| compound | symmetry | case | method | bulk modulus B_0 [GPa] |
|---|---|---|---|---|
| Sb2S2Se | R-3m | - | PET-MAD-S 1.6+D3(BJ) (machine-learned potential) | 36 |
| PbCa3O4 | Pm-3m | - | DFT-r2SCAN | 112 |
| FeV2 | I4/mmm | lattice parameters set to V2Ru values | DFT-PBEsol | 137 |
| Ir4MnV3 | Cmmm | - | PET-OMat-S (machine-learned potential) | 210 |
| BaAg2TlSe4 | I-42m | - | DFT-PBEsol | 46 |
| Pt9FeW2 | P4/mmm | - | DFT-r2SCAN | 273 |
| PbGe2Br6 | C2/m | - | SevenNet-l3i5 (machine-learned potential) | 2 |
| Mn8Ge | I4/mmm | - | DFT-PBEsol | 272 |
| Ti2RuC | P63/mmc | - | DFT-PBEsol | 221 |
| HfCu2AgSe4 | I-42m | - | SevenNet-l3i5 (machine-learned potential) | 55 |
| MgGe2 | R-3m | - | DFT-PBEsol | 56 |
| Ag4Au5Cu | P2/m | - | PET-OMat-S (machine-learned potential) | 112 |